DFT results

harmonic transition-state theory on rev-vdW-DF2 run on Al(CH3)2Cl* → Al(CH3)2* + Cl* on Mo(111) (remark: this method missed its lab check on barriers) finished: log10(kf/s⁻¹) at 200 °C = 9.4, log10(kf/s⁻¹) at 300 °C = 9.9, log10(kf/s⁻¹) at 400 °C = 10.2, log10 of the reverse rate coefficient in s⁻¹ per surface site at 300 °C, for unit coverages of the reacting species = 8.8, log10 γ at 300 °C, γ = reaction probability per gas-surface collision = 0.0
harmonic transition-state theory on RPBE//rev-vdW-DF2 run on the reaction cyclo[CCCH2CH2CCHCH2CH]* + O* → cyclo[CCCH2CH2CCCH2CH]* + OH* on Rh(211) finished: log10 k_fwd (s⁻¹ per site, unit coverages) at 200 °C = -2.9, log10 k_fwd (s⁻¹ per site, unit coverages) at 300 °C = -0.1, log10 k_fwd (s⁻¹ per site, unit coverages) at 400 °C = 1.9, log10 of the reverse rate coefficient in s⁻¹ per surface site at 300 °C, for unit coverages of the reacting species = -5.0
harmonic transition-state theory on r2SCAN+rVV10//rev-vdW-DF2 run on the reaction MoI4* + SiI3* → MoI3* + SiI4* on Si-terminated tetragonal MoSi2(112) (remark: the same calculation in rev-vdW-DF2 missed its lab check on barriers; close to its periodic image, so may depend on the cell's size; only an estimate, as no saddle converged) finished: log10 k_fwd (s⁻¹ per site, unit coverages) at 200 °C = 2.3, log10 k_fwd (s⁻¹ per site, unit coverages) at 300 °C = 4.2, log10 k_fwd (s⁻¹ per site, unit coverages) at 400 °C = 5.5
harmonic transition-state theory on r2SCAN+rVV10//rev-vdW-DF2 run on CO2(ads) → CO(ads) + O(ads) on Ir(111) at an O precoverage of 5.8 nm⁻², cell cross-section 1.03 nm^2 (remark: the same calculation in rev-vdW-DF2 missed its lab check on clean surfaces' barriers; the barrier may be too high, as the path starts above the reactants' lowest state) finished: log10(kf/s⁻¹) at 200 °C = 2.1, log10(kf/s⁻¹) at 300 °C = 3.6, log10(kf/s⁻¹) at 400 °C = 4.7, log10 of the reverse rate coefficient in s⁻¹ per surface site at 300 °C, for unit coverages of the reacting species = 1.4, log10 of the reactive sticking coefficient at 300 °C, neglecting site blocking by the layer = -7.5
harmonic transition-state theory on RPBE//rev-vdW-DF2 run on reaction Ru(cymene)(chd)* → Ru(cyclo[C(C(CH3)2)CHCHC(CH3)CHCH])(chd)* + H* on Ru(10-11), chd: 1,3-cyclohexadiene, cymene: p-cymene (remark: the reactant is unbound in this method, so this means little) finished: log10(kf/s⁻¹) at 200 °C = 8.5, log10(kf/s⁻¹) at 300 °C = 9.3, log10(kf/s⁻¹) at 400 °C = 9.9
harmonic transition-state theory on optB88-vdW//rev-vdW-DF2 run on the reaction AlH2Cl* → AlH2* + Cl* on Cu(111) (remark: the same calculation in rev-vdW-DF2 missed its lab check on barriers) finished: log10(kf/s⁻¹) at 200 °C = 7.5, log10(kf/s⁻¹) at 300 °C = 8.4, log10(kf/s⁻¹) at 400 °C = 9.1, log10 of the reverse rate coefficient in s⁻¹ per surface site at 300 °C, for unit coverages of the reacting species = 12.1, log10 γ at 300 °C, γ = reaction probability per gas-surface collision = 0.0
harmonic transition-state theory on optB88-vdW//rev-vdW-DF2 run on the reaction CH2NH* → CH2N* + H* on Al/Rh-terminated RhAl(110) (remark: the same calculation in rev-vdW-DF2 missed its lab check on barriers) finished: log10(kf/s⁻¹) at 200 °C = 5.5, log10(kf/s⁻¹) at 300 °C = 6.9, log10(kf/s⁻¹) at 400 °C = 7.9, log10 of the reverse rate coefficient in s⁻¹ per surface site at 300 °C, for unit coverages of the reacting species = 2.6, log10 γ at 300 °C, γ = reaction probability per gas-surface collision = -0.2
harmonic transition-state theory on RPBE//rev-vdW-DF2 run on CHCHCHCHCC(ad) → CCHCHCHCC(ad) + H(ad) on β-Mo2N(001) (Mo/N-terminated) finished: log10(kf/s⁻¹) at 200 °C = 9.5, log10(kf/s⁻¹) at 300 °C = 10.3, log10(kf/s⁻¹) at 400 °C = 10.8, log10 of the reverse rate coefficient in s⁻¹ per surface site at 300 °C, for unit coverages of the reacting species = 5.7